HSE06 predicts that Zn7S5Te2 (space group R3m) has a ΔHf of -0.81 eV atom⁻¹.
mBEEF gives LuHfGe4 (space group Pm) a ΔHf of -0.53 eV atom⁻¹.
r2SCAN+SOC predicts that BaSrPtI (space group P2_1/m) has a ΔHf of -1.30 eV atom⁻¹.
LDA predicts that In3P2As (space group I-4m2) has a ΔHf of -0.21 eV atom⁻¹.
PBEsol predicts that Al2AsSbO8 (space group Cmmm) has a ΔHf of -2.15 eV atom⁻¹.
r2SCAN+rVV10 gives Sc3Bi2 (space group R-3m) a ΔHf of -0.57 eV atom⁻¹.
PBEsol gives Li2CdSiSe2STe (space group Cm) a ΔHf of -0.76 eV atom⁻¹.
PBEsol gives HfRhPtSi (space group I-4m2) a ΔHf of -0.84 eV atom⁻¹.
PBEsol gives Sr2AgIn3 (space group Cm) a ΔHf of -0.46 eV atom⁻¹.
HSE06 gives V4C3 (space group Cmmm) (remark: doubtful: it includes the strain energy of another functional's geometry) a ΔHf of -0.64 eV atom⁻¹.
optB88-vdW gives ordered Ge1.5Si1.5C (space group R3m) (remark: doubtful: it includes the strain energy of another functional's geometry) a ΔHf of 0.47 eV atom⁻¹.
RPA@PBEsol gives TiAlCo4 (space group F-43m) (remark: doubtful: it includes the strain energy of another functional's geometry) a ΔHf of -0.24 eV atom⁻¹.